Calculated properties

Ni₂CoFeB₂ (space group #42) / PBE / net moment: 0.5 μB/atom
Ni₆PtMn (space group #225), (111)-plane biaxial strain: +2.4%, cell clamped out of plane / PBEsol / net moment: 1.0 μB/atom
Cu2Ta2O7 (space group C2) / PBE / net moment: 0.0 μB/atom
Fe₂Mn (space group #67), (100)-plane biaxial strain: +2.4%, cell clamped out of plane / PBEsol / net moment: 1.8 μB/atom
Cu₈Ni₃Co (space group #221) / PBE / net moment: 0.1 μB/atom
NiPSe₃ (nickel phosphorus triselenide) (space group #146), biaxial ε_∥ = +0.75%, (0001) plane / LDA / net moment: 0.0 μB/atom
Al₂CoIr (space group #123), +2% strain along [110], no Poisson relaxation / rSCAN / net moment: 0.1 μB/atom
NiCo₃Fe₄ (space group #123) / r²SCAN+rVV10 / net moment: 2.3 μB/atom
MoMn (space group Cmmm) / MS2 / net moment: 0.7 μB/atom
Sb₂TiFeO₆ (space group #25) / PBE (remark: not the ground state) / net moment: 0.4 μB/atom
Gd₂O₃ (gadolinium oxide) (space group #164), at the lattice parameters of La₂O₃ / LDA (VWN) / net moment: 2.8 μB/atom
Rb2K2V2O5 (space group P21/c) / PBE+U / net moment: 0.0 μB/atom
Ni₅Co₂ (space group #71) / PBEsol / net moment: 0.9 μB/atom
VMoSr₄O₈ (space group #65) / r2SCAN / net moment: 0.2 μB/atom
CrSi (chromium monosilicide) (space group #194), opposite spins on successive (11-20) layers / PBE / net moment: 0.0 μB/atom
VBiPb₂O₆ (space group #123), external pressure of 6 GPa / r2SCAN (remark: not the ground state) / net moment: 0.1 μB/atom
WMnF₆ (space group #148), biaxial ε_∥ = +1.6%, (0001) plane / PW91 / net moment: 0.4 μB/atom
ReNbW₂S₈ (space group #156) / PBEsol / net moment: 0.0 μB/atom
RuHfSr₂O₆ (space group #87), +2.4% strain along [100], no Poisson relaxation / PBEsol / net moment: 0.2 μB/atom
GaMnS₂I (space group #10) / PBE / net moment: 0.0 μB/atom
Mn₄CdS₅ (space group #166), (0001)-plane biaxial strain: +1.5%, cell clamped out of plane / PBEsol / net moment: 1.7 μB/atom
TiCoF₆ (space group #225), (001)-plane biaxial strain: -4.5%, cell clamped out of plane / PBEsol (remark: not the ground state) / net moment: 0.4 μB/atom
Mn3S4 (space group Fd-3m), +3.6% biaxial strain in the (111) plane / PW91 / net moment: 0.4 μB/atom
NiPtCoMn (space group #47), biaxial ε_∥ = -2.25%, (100) plane / WC / net moment: 1.1 μB/atom
Bh PtCo, external pressure of 8 GPa / LAK / net moment: 1.2 μB/atom; vs experiment: PtCo (CuAu type, P4/mmm) at ambient pressure: saturation moment per atom = 1 μB (0 K, ordered state)
Cr₂HfN₃ (space group #139) / PBEsol / net moment: 0.9 μB/atom
VHf₂TiO₈ (space group #47) / LDA / net moment: 0.1 μB/atom
Ni₃Co₄Mn (space group #115) / RPBE / net moment: 1.4 μB/atom
FePtNi6 (space group P4/mmm), +2% uniaxial strain along [110] / PBE / net moment: 0.9 μB/atom
RuZrSr₂O₆ (space group #87), biaxial ε_∥ = -2%, (001) plane / PBEsol / net moment: 0.2 μB/atom
V₂Ag₂Na₃F₁₃ (space group #12) / PBE+U / net moment: 0.1 μB/atom
CoRh (space group Cmcm) / revPBE (remark: not the ground state) / net moment: 1.2 μB/atom